Computed values

Within LAK, orthorhombic W2MoSe9 [Cmmm, no. 65] is found to have an electronic DOS in a window of about ±0.4 eV centered on the Fermi energy of 0.693 states/eV per atom.

Within PBE+SOC, orthorhombic InZn8Y2Ag [Pmmm, no. 47] is found to have an electronic DOS in a window of about ±0.4 eV centered on the Fermi energy of 0.447 states/eV per atom.

monoclinic NbTaTiLaO8 [P2, no. 3] was studied in PBEsol, where its electronic DOS in a window of about ±0.4 eV centered on the Fermi energy equals 0.362 states/eV per atom, its spin polarization near the Fermi level equals 62.27 % and its maximum local spin moment equals 0.627 Bohr magnetons.

monoclinic Ta3WO8 [Cm, no. 8] (at 6 gigapascals) was studied in LAK, where its electronic DOS in a window of about ±0.4 eV centered on the Fermi energy equals 0.226 states/eV per atom.

monoclinic Nb3HfS8 [C2/m, no. 12] was studied in PBE+D3(BJ), where its electronic DOS in a window of about ±0.4 eV centered on the Fermi energy equals 0.460 states/eV per atom and its relative energy vs. P-3m1 ordering equals 0.522 meV atom⁻¹.

trigonal ordered SnReS3.5Se0.5 [P3m1, no. 156] was studied in vdW-DF-C09, where its electronic DOS in a window of about ±0.4 eV centered on the Fermi energy equals 0.351 states/eV per atom.

Within PBE, monoclinic Cr3NbC4 [C2/m, no. 12] (without spin polarization) is found to have an electronic DOS in a window of about ±0.4 eV centered on the Fermi energy of 0.891 states/eV per atom and an energy relative to the FM-initialized state of 63.23 meV per Cr atom.

Within r2SCAN, monoclinic Ir3RuSi8 [C2/m, no. 12] is found to have an electronic DOS in a window of about ±0.4 eV centered on the Fermi energy of 0.397 states/eV per atom.

Pt2S2SeTe [Pm] was studied in vdW-DF, where its electronic DOS in a window of about ±0.4 eV centered on the Fermi energy equals 0.363 states/eV per atom.

Within PBE, hexagonal ScAuTe2 [P-6m2, no. 187] (at 2 gigapascals) is found to have an electronic DOS in a window of about ±0.4 eV centered on the Fermi energy of 0.420 states/eV per atom.

Within LDA, hexagonal MnHf [P-6m2, no. 187] is found to have an electronic DOS in a window of about ±0.4 eV centered on the Fermi energy of 1.199 states/eV per atom and a maximum local spin moment of 2.651 Bohr magnetons.

monoclinic Pt3NbS6Se2 [P2/m, no. 10] (biaxial ε_∥ = -1%, (100) plane) was studied in PBE+D3(BJ) (remark: doubtful), where its electronic DOS in a window of about ±0.4 eV centered on the Fermi energy equals 0.354 states/eV per atom and its energy difference ΔE with respect to the unstrained lattice equals 1.893 meV atom⁻¹.

tetragonal Pd2NiFe9 [P4/mmm, no. 123] was studied in AM05, where its electronic DOS in a window of about ±0.4 eV centered on the Fermi energy equals 0.987 states/eV per atom, its spin polarization near the Fermi level equals -59.24 % and its maximum local spin moment equals 2.797 Bohr magnetons.

Li4CTe6O [P-62m] was studied in PBE (remark: doubtful), where its electronic DOS in a window of about ±0.4 eV centered on the Fermi energy equals 0.412 states/eV per atom.

Within r2SCAN, monoclinic Ni7PtGe7Si [Cm, no. 8] (biaxial ε_∥ = +1.6%, (001) plane) is found to have an electronic DOS in a window of about ±0.4 eV centered on the Fermi energy of 0.325 states/eV per atom and a mean in-plane normal stress in the tension-positive convention of 2.366 GPa.

trigonal ordered NbSe1.5Te0.5 [P3m1, no. 156] was studied in LDA (remark: doubtful), where its electronic DOS in a window of about ±0.4 eV centered on the Fermi energy equals 0.778 states/eV per atom.

rhombohedral NbTi4Zr2N7 [R-3m, no. 166] (at 3 gigapascals) was studied in rSCAN, where its electronic DOS in a window of about ±0.4 eV centered on the Fermi energy equals 0.388 states/eV per atom.

Within PBEsol, monoclinic Rb2Cs2NCl [Pm, no. 6] is found to have an electronic DOS in a window of about ±0.4 eV centered on the Fermi energy of 0.256 states/eV per atom.

Within PBE, monoclinic ordered Zr0.5Ti0.5Si0.5Ge0.5 [Pm, no. 6] (-1.6% [010] uniaxial strain) is found to have an electronic DOS in a window of about ±0.4 eV centered on the Fermi energy of 0.405 states/eV per atom.

Within PBEsol, BaMoP2O8 [C2/m] (-1% biaxial strain in the (001) plane) (remark: doubtful) is found to have an electronic DOS in a window of about ±0.4 eV centered on the Fermi energy of 0.248 states/eV per atom and a spin polarization near the Fermi level of 99.33 %.

trigonal HgPd5 [P3m1, no. 156] ((11-20)-plane biaxial strain: +1%, cell clamped out of plane) was studied in optB88-vdW (remark: doubtful), where its electronic DOS in a window of about ±0.4 eV centered on the Fermi energy equals 1.228 states/eV per atom.

Within PBE, hexagonal Al5Nb [P6322, no. 182] (-1.6% [0001] uniaxial strain) (remark: doubtful: the average over energy may be far from the value at the Fermi level itself, and can even change the other way) is found to have an electronic DOS in a window of about ±0.4 eV centered on the Fermi energy of 0.493 states/eV per atom.

Within LDA, orthorhombic Co2Ge [Pnma, no. 62] is found to have an electronic DOS in a window of about ±0.4 eV centered on the Fermi energy of 1.057 states/eV per atom, a spin polarization near the Fermi level of -42.29 % and a maximum local spin moment of 0.888 Bohr magnetons.

Within r2SCAN, hexagonal Co4MoTa [P-6m2, no. 187] is found to have an electronic DOS in a window of about ±0.4 eV centered on the Fermi energy of 1.410 states/eV per atom.

FePt2Ni [Cmmm] (+2% biaxial strain in the (001) plane) was studied in r2SCAN, where its electronic DOS in a window of about ±0.4 eV centered on the Fermi energy equals 0.857 states/eV per atom and its maximum local spin moment equals 3.319 Bohr magnetons.

trigonal PtSiCSn [P3m1, no. 156] (at the lattice parameters of PbSiCSn) was studied in PBE (remark: doubtful: a control may not isolate what it is meant to, or may not be quite as described), where its electronic DOS in a window of about ±0.4 eV centered on the Fermi energy equals 0.395 states/eV per atom.

hexagonal W5Ge3 [P63/mcm, no. 193] (biaxial ε_∥ = +1%, (10-10) plane) was studied in PBE, where its electronic DOS in a window of about ±0.4 eV centered on the Fermi energy equals 0.688 states/eV per atom.

Within PBE, monoclinic W2CoFeO8 [P2, no. 3] (biaxial ε_∥ = +1%, (001) plane) is found to have an electronic DOS in a window of about ±0.4 eV centered on the Fermi energy of 0.461 states/eV per atom, a spin polarization near the Fermi level of -99.70 %, a maximum local spin moment of 3.698 Bohr magnetons, an energy difference ΔE with respect to the unstrained lattice of 1.229 meV atom⁻¹ and a mean in-plane normal stress in the tension-positive convention of 2.273 GPa.

trigonal PdMn5 [P-3m1, no. 164] (at the lattice parameters of Co5Pd) was studied in PBEsol (remark: doubtful), where its electronic DOS in a window of about ±0.4 eV centered on the Fermi energy equals 1.372 states/eV per atom.

Within PBEsol, Sn2CGe [Cm] is found to have an electronic DOS in a window of about ±0.4 eV centered on the Fermi energy of 0.194 states/eV per atom.

Within PBEsol, rhombohedral Nb3Ta4C7 [R3m, no. 160] (biaxial ε_∥ = -1%, (0001) plane) is found to have an electronic DOS in a window of about ±0.4 eV centered on the Fermi energy of 0.324 states/eV per atom, an energy difference ΔE with respect to the unstrained lattice of 4.551 meV atom⁻¹ and a mean in-plane normal stress in the tension-positive convention of -6.638 GPa.

Within PBE+rVV10L, trigonal MoSTe [P3m1, no. 156] ((0001)-plane biaxial strain: +1.5%, cell clamped out of plane) is found to have an electronic DOS in a window of about ±0.4 eV centered on the Fermi energy of 0.122 states/eV per atom.